Simulation summary

OH-terminated amorphous SiO2 (4.1 OH nm⁻²), reaction O-[C3H9Si]* + HfCp2Me2 → O-Hf(C5H5)2Me* + [C3H9Si]Me (HfCp2Me2 = bis(cyclopentadienyl)dimethylhafnium) at a full inhibitor layer of (dimethylamino)trimethylsilane (bound by SiMe3(NMe2) + H* → SiC3H9* + C2H7N; 2.8 per nm²), less one molecule per cell,, 1.45 nm² cell by rev-vdW-DF2//r2SCAN+rVV10 (remark: not checked against measurements; one patch of a glass that a learned potential made; the separated products may be too high; the slab has a lower form) => energy of the separated products relative to the separated reactants -0.64 eV
amorphous HfO2 with 6.7 OH per nm², carrying the product of O-H* + RuO4 → O-RuO3(OH)*, reaction RuO3(OH)* + H2 → RuHO2(OH)2*, 1.19 nm² cell by optB88-vdW//r2SCAN+rVV10 (remark: not checked against measurements; one patch of a glass that a learned potential made; other bonds change too) => reaction energy with the products still adsorbed, referenced to the separated reactants -0.16 eV
clean ruthenium (0001) surface, reaction [C6H15O3Si]* + Ru(tmm)(CO)3 → [C6H15O3Si]Ru(tmm)(CO)2* + CO (Ru(tmm)(CO)3 = tricarbonyl(trimethylenemethane)ruthenium) at a full inhibitor layer of trimethoxy(propyl)silane (bound by Si(nPr)(OMe)3 → SiC6H15O3* + ½ H2; 1.9 per nm²), 1.57 nm² cell by optB88-vdW//r2SCAN+rVV10 (remark: not checked against measurements; the separated products may be too high) => energy of the separated products relative to the separated reactants 0.99 eV
scission of chemisorbed SiCl2I into adsorbed SiClI and adsorbed Cl on CsCl-type RuSi(110) with Ru/Si termination by rev-vdW-DF2 (remark: not checked against measurements) => ΔE_r (each adsorbed species calculated separately) 0.64 eV
SiBrI2* → SiI2* + Br* on the Si/Ti-terminated C54-TiSi2(131) surface (lattice parameters a < b < c) by RPBE//rev-vdW-DF2 (remark: not checked against measurements) => ΔE_r (each adsorbed species calculated separately) -0.55 eV
reaction Mo((CH3)3CN)2Cl2* → Mo(CH3C(CH2)(CH3)N)((CH3)3CN)Cl2* + H* on Mo(110) by rev-vdW-DF2 (remark: this method puts whole depositions too far uphill) => ΔE_r (each adsorbed species calculated separately) -0.76 eV
reaction cyclo[C(CH2CH3)(SiCl2)CHCHCHCH]* → cyclo[C(CH2CH3)(SiCl)CHCHCHCH]* + Cl* on Si-terminated NiSi2(111) by optB88-vdW//rev-vdW-DF2 (remark: not checked against measurements) => ΔE_r (each adsorbed species calculated separately) -0.25 eV
SiIOCH3(a) → CH3O(a) + SiI(a) at the Si-terminated TaSi2(10-12) surface by r2SCAN+rVV10//rev-vdW-DF2 (remark: not checked against measurements; a pose with a barely broken bond is lower) => ΔE_r (each adsorbed species calculated separately) -0.64 eV
clean tungsten (110) surface, reaction WCl5 → WCl4* + Cl* at a full inhibitor layer of butanethiol (bound by BuSH → C4H9* + S* + ½ H2; 2.7 per nm²), 1.48 nm² cell by optB88-vdW//r2SCAN+rVV10 (remark: not checked against measurements; the inhibitors move aside, over an unknown barrier) => reaction energy with the products still adsorbed, referenced to the separated reactants -2.44 eV
adsorbed-state conversion of Hf(NH3)Cl4 into Hf(HCl)(NH2)Cl3 on (100)-oriented HfN with hafnium/nitrogen surface termination by rev-vdW-DF2 (remark: this method puts whole depositions too far uphill; the program warned about an electronic state) => ΔE_r (each adsorbed species calculated separately) 1.54 eV
OH-terminated amorphous TiO2 (4.1 OH nm⁻²), reaction [C2H3O2]* + Hf(NMe2)4 → NMe2* + [C2H3O2]Hf(NMe2)3* (Hf(NMe2)4 = tetrakis(dimethylamido)hafnium) at a full inhibitor layer of acetic acid (bound by AcOH + OH* → C2H3O2* + H2O; 4.1 per nm²), 1.46 nm² cell by r2SCAN+rVV10 (remark: not checked against measurements; in the adsorbed product the ligand only bridges to the surface; one patch of a glass that a learned potential made) => reaction energy with the products still adsorbed, referenced to the separated reactants -0.71 eV
reaction Ti(CH3)* → Ti* + CH3* on Si-terminated TiSi(210) (axes b < c < a) by r2SCAN+rVV10//rev-vdW-DF2 (remark: this method puts whole depositions too far uphill) => ΔE_r (each adsorbed species calculated separately) 0.70 eV